At the CCSD(T)//PBE0-D3(BJ) level, the gas-phase reaction TeMe(NEtMe) → TeMe + NEtMe (remark: not checked against measurements; spin-orbit coupling is treated only roughly) shows a bond dissociation enthalpy at 298 K of 175.1 kJ mol⁻¹.
At the r²SCAN level, o-HfO2 (Pca2₁, polar) (in-plane cell vectors of the polar phase's (101) plane scaled by +2% biaxial strain, own orientation of lowest energy) (remark: not checked against measurements) shows a pseudocubic short-axis length of 5.066 Å, an intermediate-length cell edge in the pseudocubic setting of 5.130 Å and a largest pseudocubic lattice parameter of 5.260 Å.
According to GGA-PBEsol, pseudomorphic Ru on monolayer WS2 (remark: the same calculation in r2SCAN+rVV10 missed its lab check on wetting) has an energy change per atom on transferring metal from its unstrained bulk to monolayer 1 (negative when it wets) of 2.71 eV, an energy cost per atom of growing monolayer 2 from strain-free bulk metal of 1.06 eV, an energy cost per atom of growing monolayer 3 from strain-free bulk metal of 0.71 eV, a Δγ for the first monolayer, bulk-metal reference of 5.06 J/m^2 and an average energy per atom to desorb the whole first monolayer as free atoms of 5.06 eV.
According to rev-vdW-DF2, adsorbed Al(C2H5)3 on Al/Sc-terminated Al3Sc(111) has a d_min(Al_ads-Al_surf) of 2.91 Å, a shortest Al-Sc distance (adsorbate Al, surface Sc) of 3.05 Å, a shortest C-Sc distance (adsorbate C, surface Sc) of 2.64 Å, a shortest H-Sc distance (adsorbate H, surface Sc) of 2.15 Å, a largest Al-C bond length inside the adsorbate of 2.06 Å and a r_max(C–C), adsorbate-internal bonds of 1.54 Å.
According to PBEsol (partly with r²SCAN force constants) + T-matrix and Boltzmann transport, Er on Ga's site in wurtzite GaN in P63mc (neutral, 1e20 defects/cm³) (remark: the same calculation in r2SCAN missed its lab check; from a small supercell, whose images affect the defect strongly) has a mean phonon scattering rate at 1 THz due solely to defect-induced IFC changes of 0.16 ns⁻¹, a mean phonon scattering rate at 1.5 THz due solely to defect-induced IFC changes of 0.89 ns⁻¹, a mean phonon scattering rate at 2 THz due solely to defect-induced IFC changes of 3.4 ns⁻¹, a mean phonon scattering rate at 3 THz due solely to defect-induced IFC changes of 39 ns⁻¹, a mean phonon scattering rate at 4 THz due solely to defect-induced IFC changes of 68 ns⁻¹ and a mean phonon scattering rate at 6 THz due solely to defect-induced IFC changes of 16 ns⁻¹.
According to r²SCAN+rVV10, the reaction O-H* + Hf(NMe2)4 → O-Hf(NMe2)3* + HNMe2 (Hf(NMe2)4 = tetrakis(dimethylamido)hafnium) at a full inhibitor layer of tris(dimethylamino)(methyl)silane (bound by SiMe(NMe2)3 + H* → SiC5H15N2* + C2H7N; 1.4 per nm²) on a-SiO2 with a surface OH coverage of 4.1 per nm² (A = 1.45 nm² per cell) (remark: one patch of a glass that a learned potential made; the slab has a lower form) has a transition-state H–N distance (reacting atoms) of 1.06 Å, a transition-state Hf–O distance (reacting atoms) of 3.19 Å, a transition-state O–H distance (reacting atoms) of 1.62 Å and a transition-state Hf–N distance (reacting atoms) of 2.26 Å.
At the ωB97M-V/SMD//B3LYP-D4 level, the first transition state in the aqueous cleavage of the Si-N bond of Si(NH2)2-NH in the ring Si(NH2)2NH(SiH2NH)2 (a cluster model of silicon nitride) by OH⁻ (3 further explicit waters, etchant at 1 mol/L, associative path; at this point: Si-O forms) shows a Si(central)–N(leaving) Wiberg index of 0.74, an IAO charge on the central Si atom of 1.71 e, an IAO charge on the leaving N of -1.19 e and a Wiberg bond index of the forming Si–O bond of 0.16.
At the harmonic transition-state theory on rev-vdW-DF2 level, the surface reaction Al(C2H5)3I_ads + Cu_ads → Al(C2H5)2I_ads + Cu(C2H5)_ads on Al-terminated θ-CuAl2(001) (remark: this method missed its lab check on barriers; the saddle is only one stage's, and another may be higher; DFT didn't follow the whole path; further bonds break past the saddle) shows a log10(k_rev/s⁻¹) at 300 °C, per site at unit coverages of 2.3.
According to binary-encounter-Bethe (BEB) theory on Hartree-Fock orbitals with an ωB97M-V threshold, gaseous La(iPrCp)2 (name: bis(isopropylcyclopentadienyl)lanthanum) (remark: not checked against measurements; Hartree-Fock's electronic state may differ from DFT's) has a total electron ionization cross section at 50 eV of 40.9 Å², a total electron ionization cross section at 70 eV of 42.7 Å², a total electron ionization cross section at 100 eV of 41.1 Å², a total electron ionization cross section at 200 eV of 32.1 Å², a total electron ionization cross section at 500 eV of 18.6 Å² and a total electron ionization cross section at 1000 eV of 11.3 Å².
At the RPBE//rev-vdW-DF2 level, SiHOH(a) → OH(a) + SiH(a) at the Si-terminated WSi2(112) surface, tetragonal polymorph shows an activation energy from the adsorbed reactant of 0.41 eV.
According to GGA-PBEsol, the Σ7 (321)[-111] symmetric tilt grain boundary in rock-salt TaC (remark: not checked against measurements) has a grain-boundary energy, γGB of 2.640 J/m^2.
At the optB88-vdW//r²SCAN+rVV10 level, the reaction O-H* + GaCl3 → O-GaCl2* + HCl on a-Al2O3 with a surface OH coverage of 7.2 per nm² (A = 1.11 nm² per cell) (remark: not checked against measurements; one patch of a glass that a learned potential made; other bonds change too; the slab has a lower form) shows a reaction energy before product desorption, relative to the separated reactants of -1.04 eV, a ΔE, separated reactants → separated products of -0.64 eV and an energy cost of desorbing the volatile by-product of 0.41 eV.